First-principles data

With DFT (r2SCAN), we obtain for hexagonal CoRu₇ (P6̄m2) a modulus of elasticity in shear of 175 GPa and a Young's modulus of 442 GPa. Calculations on hexagonal Y₃Co₈Sn₄ (P6₃mc) with DFT (r2SCAN) yield a modulus of elasticity in shear of 48 GPa and a Young's modulus of 127 GPa. With DFT (r2SCAN), we obtain for tetragonal CdInAlSe₄ (I4̄) a modulus of elasticity in shear of 17 GPa and a Young's modulus of 44 GPa. Calculations on orthorhombic BaSm₂NiO₅ (Immm) with r2SCAN+U yield a modulus of elasticity in shear of 69 GPa and a Young's modulus of 177 GPa. Calculations on triclinic Li₂Mn₃F₈ (P1̄) with r2SCAN+U yield a modulus of elasticity in shear of 27 GPa and a Young's modulus of 71 GPa. With DFT (r2SCAN), we obtain for orthorhombic V₃C₂ (Immm) a modulus of elasticity in shear of 145 GPa and a Young's modulus of 358 GPa. With r2SCAN+rVV10, we obtain for hexagonal LiTcO₄·3H₂O (P6₃mc) a modulus of elasticity in shear of 17 GPa and a Young's modulus of 44 GPa. With DFT (r2SCAN), we obtain for trigonal Sc₃ZnGa₂ (P3̄m1) a modulus of elasticity in shear of 47.2 GPa and a Young's modulus of 120 GPa. Calculations on CdSnSb2 (I-42d) with r2SCAN+rVV10 yield a modulus of elasticity in shear of 20 GPa and a Young's modulus of 52 GPa. Calculations on rhombohedral YInSe₂ (R3̄m) with r2SCAN+rVV10 yield a modulus of elasticity in shear of 25 GPa and a Young's modulus of 63 GPa. Calculations on rhombohedral thallium hexafluoroaluminate (Tl₃AlF₆) (R3̄) with DFT (r2SCAN) yield a modulus of elasticity in shear of 5 GPa and a Young's modulus of 15 GPa. Calculations on orthorhombic diniobium carbide (Nb₂C) (Pbcn) with DFT (r2SCAN) yield a modulus of elasticity in shear of 118 GPa and a Young's modulus of 305 GPa. With r2SCAN+rVV10, we obtain for orthorhombic InSnAs (Imm2) a modulus of elasticity in shear of 27 GPa and a Young's modulus of 68 GPa. Calculations on Ba2La4CuPtO10 (Cmmm) with r2SCAN+U+rVV10 yield a modulus of elasticity in shear of 56 GPa and a Young's modulus of 147 GPa. Calculations on B20 manganese monosilicide (P2₁3) with DFT (r2SCAN) yield a modulus of elasticity in shear of 107 GPa and a Young's modulus of 269 GPa. With r2SCAN+rVV10, we obtain for Cd2MnTe3 (P3m1) a modulus of elasticity in shear of 13 GPa and a Young's modulus of 35 GPa. Calculations on orthorhombic AsTe₅ (Cmmm) with r2SCAN+rVV10 yield a modulus of elasticity in shear of 13 GPa and a Young's modulus of 36 GPa. Calculations on half-Heusler LiMgSb with DFT (r2SCAN) yield a modulus of elasticity in shear of 29 GPa and a Young's modulus of 71 GPa. Calculations on tetragonal PrMnRhSi₂ (I4̄m2) with DFT (r2SCAN) yield a modulus of elasticity in shear of 81 GPa and a Young's modulus of 199 GPa. Calculations on monoclinic Zr₂Ta₃Ge₄ (P2₁/c) with DFT (r2SCAN) yield a modulus of elasticity in shear of 100 GPa and a Young's modulus of 252 GPa. Calculations on monoclinic AuInI₄ (P2₁/m) with r2SCAN+rVV10 yield a modulus of elasticity in shear of 5 GPa and a Young's modulus of 12 GPa. Calculations on orthorhombic GaAl₂N₃ (Cmc2₁) with DFT (r2SCAN) yield a modulus of elasticity in shear of 126 GPa and a Young's modulus of 314 GPa. Calculations on cubic LiSiB (F4̄3m) with DFT (r2SCAN) yield a modulus of elasticity in shear of 143 GPa and a Young's modulus of 308 GPa. With DFT (r2SCAN), we obtain for tetragonal Fe₂Ir (I4/mmm) a modulus of elasticity in shear of 103 GPa and a Young's modulus of 268 GPa.